Calculated properties

1. InGaB2P4 (Amm2): HISS (remark: without LO-TO splitting) highest optical phonon frequency at Γ 710 cm-1
2. CoNiIr4 (P4/mmm): PBEsol net spin moment 0.20 μB per atom
3. ordered LaHg0.75Zn0.25 (P4/mmm), pressurized to 8 GPa: PBEsol mean atomic volume 24.5 Å^3/atom
4. ordered AlP0.5Sb0.5 (Pmc21), under uniaxial strain of +2.4% in the [001] direction, other dimensions fixed: r2SCAN+D3(BJ)-ATM (remark: doubtful) orientationally averaged electronic relative permittivity εr,∞ 9.050, zero-frequency electronic refractive index (directional average) 3.008
5. Sc2GaAlN4 (I-4): r2SCAN mean atomic volume 12.6 Å^3/atom
6. ordered Mg0.5Zn0.5Rh (Fm-3m): HSEsol mean atomic volume 13.6 Å^3/atom
7. CdZn2Te3 (C2221): Stillinger-Weber (force field) K0 50 GPa
8. Ca6Mg3CdAl2 (I4mm): PBEsol near-Fermi-level density of states (DOS, window half-width ≈ 0.4 eV) 0.666 states/eV per atom, Hill shear modulus 16.77 GPa, VRH Young's modulus 42.75 GPa, highest phonon frequency at q = 0 for the cell used in the calculation 221.4 cm-1, formation energy referenced to the P4/mmm phases of Ca3Mg2Al and Ca3Cd2Al 1.264 meV per atom, Poisson's ratio (Voigt–Reuss–Hill average) 0.275
9. LaPtIrGe2 (I-4m2): r2SCAN ρλ product along [001] 15.94 10⁻¹⁶ Ω m²
10. InLaTe2 (R3m): vdW-DF2 formation energy per atom -1.19 eV/atom
11. ordered Sn0.2Ge0.8 (Imma): r2SCAN (remark: without LO-TO splitting) highest optical phonon frequency at Γ 276 cm-1
12. Lu4S (R-3m): PBEsol formation energy per atom -0.74 eV/atom